Within r²SCAN+D3(BJ), NbSn2Se2S4 in C2/m (-1.5% biaxial strain in the (001) plane) is found to have a longest distance from S to its first shell of neighbours of 2.643 Å and a strain normal to the (001) plane of 0.750 %.
orthorhombic CoFeNiV in Pmmm was studied in DFT (PBEsol) (remark: doubtful), where its volume equals 10.7 Å³/atom.
orthorhombic Co3Cu2Pt in Amm2 was studied in HSE06 hybrid DFT, where its calculated band gap equals 0.00 eV.
Ge2SnC2 in Imm2 was studied in rev-vdW-DF2, where its volume equals 16.7 Å³/atom.
Within r2SCAN meta-GGA, orthorhombic In5N2Sb3 in Imm2 is found to have a calculated band gap of 0.00 eV.
Within HSE06 hybrid DFT, tetragonal Ca2Sb2SeSr2 in I4/mmm is found to have a calculated band gap of 1.32 eV.
trigonal AlAs3Ga5P3 in P3m1 was studied in N12-SX, where its calculated smallest direct gap equals 1.927 eV.
Ru4O5 in Cmcm was studied in r²SCAN+rVV10, where its density of states within about 0.4 eV of the Fermi level equals 0.758 states/eV per atom.
Within EAM (force field), orthorhombic Ag3Co2Cu3 in Amm2 is found to have a volume of 13.9 Å³/atom.
triclinic O2S2Sb4SeTe in P1 was studied in LC-ωPBE, where its calculated band gap equals 5.57 eV.
Within SevenNet-l3i5 (machine-learned potential), hexagonal GePdTi in P-62m (uniaxial strain ε = +2.4% along [0001]) is found to have an energy relative to the unstrained cell of 1.706 meV/atom and a uniaxial stress, positive in tension of 1.551 GPa.
monoclinic Ag5In4Ni in C2/m was studied in r²SCAN+rVV10, where its density of states within about 0.2 eV of the Fermi level equals 0.410 states/eV per atom.
Within DFT (PBEsol), Au2MgGeS4 in Pmn21 is found to have a calculated band gap of 1.07 eV.
A sheet of Ge3TeSeS4 was studied in r2SCAN meta-GGA (remark: doubtful), where its electron affinity equals 5.48 eV.
double perovskite Sr2AlTaO6 in Fm-3m was studied in HLE17, where its calculated band gap equals 3.86 eV.
cubic NbPt3 in Pm-3m (uniaxial strain ε = -0.75% along [001]) was studied in r2SCAN meta-GGA, where its density of states within about 0.2 eV of the Fermi level equals 1.286 states/eV per atom, its mean Fermi velocity equals 2.617 10⁵ m/s, its energy relative to the unstrained cell equals 0.507 meV/atom and its uniaxial stress, positive in tension equals -1.449 GPa.